Within r2SCAN+U shifted to the HSE06 gap, Ni5Ca6O15 [No. 4] is found to have a calculated offset of the absorption onset above the band gap of 0.05 eV, a direct absorption onset at α = 10 μm⁻¹ of 3.18 eV, a coefficient of direct absorption for 589 nm light of 0.00 per μm and an ideal solar cell efficiency for a 0.5 μm thick absorber with direct absorption only of 9.5 %. Li3PaGe2Se6 [C2/m] was studied in r2SCAN shifted to the HSE06 gap, where its calculated offset of the absorption onset above the band gap equals 0.42 eV, its direct absorption onset at α = 10 μm⁻¹ equals 2.49 eV, its coefficient of direct absorption for 589 nm light equals 0.64 per μm and its ideal solar cell efficiency for a 0.5 μm thick absorber with direct absorption only equals 16.4 %. Fe8Co3ZnO16 [No. 115] was studied in r2SCAN+U shifted to the HSE06 gap, where its calculated offset of the absorption onset above the band gap equals 1.13 eV, its direct absorption onset at α = 10 μm⁻¹ equals 3.35 eV, its coefficient of direct absorption for 589 nm light equals 0.00 per μm and its ideal solar cell efficiency for a 0.5 μm thick absorber with direct absorption only equals 4.8 %. Sr3Na4As4 [No. 71] was studied in r2SCAN+rVV10 shifted to the HSE06 gap, where its calculated offset of the absorption onset above the band gap equals 0.30 eV, its direct absorption onset at α = 10 μm⁻¹ equals 2.31 eV, its coefficient of direct absorption for 589 nm light equals 6.2 per μm and its ideal solar cell efficiency for a 0.5 μm thick absorber with direct absorption only equals 8.1 %. Within r2SCAN+rVV10 shifted to the HSE06 gap, YTlS2 [No. 166] is found to have a calculated offset of the absorption onset above the band gap of 1.23 eV, a direct absorption onset at α = 10 μm⁻¹ of 3.71 eV, a coefficient of direct absorption for 589 nm light of 0.00 per μm and an ideal solar cell efficiency for a 0.5 μm thick absorber with direct absorption only of 1.3 %. Within r2SCAN shifted to the HSE06 gap, LiSrGaP2 [C2/m] is found to have a calculated offset of the absorption onset above the band gap of 0.17 eV, a direct absorption onset at α = 10 μm⁻¹ of 2.89 eV, a coefficient of direct absorption for 589 nm light of 3.7 per μm and an ideal solar cell efficiency for a 0.5 μm thick absorber with direct absorption only of 25.8 %. C16H8BrClF3NO [P-1] was studied in r2SCAN+rVV10 shifted to the HSE06 gap, where its calculated offset of the absorption onset above the band gap equals 0.07 eV, its direct absorption onset at α = 10 μm⁻¹ equals 3.19 eV, its coefficient of direct absorption for 589 nm light equals 0.00 per μm and its ideal solar cell efficiency for a 0.5 μm thick absorber with direct absorption only equals 2.5 %. Within r2SCAN shifted to the HSE06 gap, MoSrON2 [No. 26] is found to have a calculated offset of the absorption onset above the band gap of 0.37 eV, a direct absorption onset at α = 10 μm⁻¹ of 2.23 eV, a coefficient of direct absorption for 589 nm light of 4.2 per μm and an ideal solar cell efficiency for a 0.5 μm thick absorber with direct absorption only of 20.2 %. Within r2SCAN+rVV10 shifted to the HSE06 gap, HfTl2I5Cl [No. 107] is found to have a calculated offset of the absorption onset above the band gap of 0.40 eV, a direct absorption onset at α = 10 μm⁻¹ of 3.33 eV, a coefficient of direct absorption for 589 nm light of 0.00 per μm and an ideal solar cell efficiency for a 0.5 μm thick absorber with direct absorption only of 5.3 %. Within r2SCAN shifted to the HSE06 gap, Cu3O3F [P-1] is found to have a calculated offset of the absorption onset above the band gap of 0.10 eV, a direct absorption onset at α = 10 μm⁻¹ of 1.50 eV, a coefficient of direct absorption for 589 nm light of 41 per μm and an ideal solar cell efficiency for a 0.5 μm thick absorber with direct absorption only of 29.4 %. Mo2O13P3 [No. 9] was studied in r2SCAN+U shifted to the HSE06 gap, where its calculated offset of the absorption onset above the band gap equals 0.03 eV, its direct absorption onset at α = 10 μm⁻¹ equals 1.62 eV, its coefficient of direct absorption for 589 nm light equals 0.00 per μm and its ideal solar cell efficiency for a 0.5 μm thick absorber with direct absorption only equals 10.8 %. Within r2SCAN+U shifted to the HSE06 gap, Co2IrO6 [P42/mnm] is found to have a calculated offset of the absorption onset above the band gap of 0.17 eV, a direct absorption onset at α = 10 μm⁻¹ of 1.31 eV, a coefficient of direct absorption for 589 nm light of 31 per μm and an ideal solar cell efficiency for a 0.5 μm thick absorber with direct absorption only of 27.3 %.